Computed values

Within ωB97X-D3(BJ), gaseous TiCl3(OiPr)⁻ (doublet, anion of: trichloro(isopropoxo)titanium) is found to have a maximum bond angle θ(Cl-Ti-O) of 118 °.

gaseous TiCl3(OtBu)⁻ (doublet, anion of: (tert-butoxo)trichlorotitanium) was studied in ωB97X-D3(BJ), where its maximum bond angle θ(Cl-Ti-O) equals 118 °.